{"compound": "In(NH3)(H2O)5³⁺ (aq)", "system": "singlet with an octahedral ligand arrangement", "method": "B3LYP-D4/C-PCM with no outer waters", "r(In–NH₃) [Å]": 2.193, "shortest indium–water bond length [Å]": 2.212, "maximum In–O(water) bond length [Å]": 2.222}